DFT results

TiV5C6 (space group C2/m) by r2SCAN -> reflectance at a wavelength of 450 nm 51 %, reflectance at a wavelength of 550 nm 54 %, reflectance at a wavelength of 633 nm 47 %, reflectance at a wavelength of 650 nm 46 %
Mg2Ga3 (space group P4/mbm) by r2SCAN -> reflectance at a wavelength of 450 nm 80 %, reflectance at a wavelength of 550 nm 77 %, reflectance at a wavelength of 633 nm 63 %, reflectance at a wavelength of 650 nm 60 %
Pd9Au2In (space group P4/mmm) by r2SCAN -> reflectance at a wavelength of 450 nm 57 %, reflectance at a wavelength of 550 nm 63 %, reflectance at a wavelength of 633 nm 67 %, reflectance at a wavelength of 650 nm 67 %
BaLaPdSe3 (space group Cmcm, orthorhombic) by r²SCAN+rVV10 -> reflectance at a wavelength of 450 nm 27 %, reflectance at a wavelength of 550 nm 20 %, reflectance at a wavelength of 633 nm 21 %, reflectance at a wavelength of 650 nm 21 %
BaAuSb (space group I41md, tetragonal) by r²SCAN+rVV10 -> reflectance at a wavelength of 450 nm 37 %, reflectance at a wavelength of 550 nm 48 %, reflectance at a wavelength of 633 nm 54 %, reflectance at a wavelength of 650 nm 54 %
SrPt (space group P63/mmc, hexagonal) by r2SCAN -> reflectance at a wavelength of 450 nm 35 %, reflectance at a wavelength of 550 nm 26 %, reflectance at a wavelength of 633 nm 34 %, reflectance at a wavelength of 650 nm 38 %
CaCoSi (space group P4/nmm) by r²SCAN+rVV10 -> reflectance at a wavelength of 450 nm 31 %, reflectance at a wavelength of 550 nm 41 %, reflectance at a wavelength of 633 nm 52 %, reflectance at a wavelength of 650 nm 54 %
Y6SnP3S2 (space group C2/m, monoclinic) by r2SCAN -> reflectance at a wavelength of 450 nm 32 %, reflectance at a wavelength of 550 nm 27 %, reflectance at a wavelength of 633 nm 27 %, reflectance at a wavelength of 650 nm 28 %
V2Ni9Ag (space group P4/mmm, tetragonal) by r2SCAN -> reflectance at a wavelength of 450 nm 70 %, reflectance at a wavelength of 550 nm 72 %, reflectance at a wavelength of 633 nm 70 %, reflectance at a wavelength of 650 nm 70 %
Ru2GaP (space group P4/mmm, tetragonal) by r2SCAN -> reflectance at a wavelength of 450 nm 57 %, reflectance at a wavelength of 550 nm 48 %, reflectance at a wavelength of 633 nm 43 %, reflectance at a wavelength of 650 nm 42 %
Zr9Ta4Pt (space group P63/mmc) by r2SCAN -> reflectance at a wavelength of 450 nm 54 %, reflectance at a wavelength of 550 nm 54 %, reflectance at a wavelength of 633 nm 60 %, reflectance at a wavelength of 650 nm 60 %
Zr6PtSi2 (space group P-62m, hexagonal) by r2SCAN -> reflectance at a wavelength of 450 nm 52 %, reflectance at a wavelength of 550 nm 56 %, reflectance at a wavelength of 633 nm 59 %, reflectance at a wavelength of 650 nm 59 %
NbNiP (space group Pnma, orthorhombic) by r2SCAN -> reflectance at a wavelength of 450 nm 49 %, reflectance at a wavelength of 550 nm 49 %, reflectance at a wavelength of 633 nm 50 %, reflectance at a wavelength of 650 nm 50 %
ZrSnS2 (space group R-3m, rhombohedral) by r2SCAN -> reflectance at a wavelength of 450 nm 43 %, reflectance at a wavelength of 550 nm 40 %, reflectance at a wavelength of 633 nm 48 %, reflectance at a wavelength of 650 nm 48 %
La3Al (space group Pm-3m, cubic) by r2SCAN -> reflectance at a wavelength of 450 nm 68 %, reflectance at a wavelength of 550 nm 70 %, reflectance at a wavelength of 633 nm 71 %, reflectance at a wavelength of 650 nm 70 %
Ir3B2 (space group Fdd2, orthorhombic) by r2SCAN -> reflectance at a wavelength of 450 nm 47 %, reflectance at a wavelength of 550 nm 50 %, reflectance at a wavelength of 633 nm 55 %, reflectance at a wavelength of 650 nm 56 %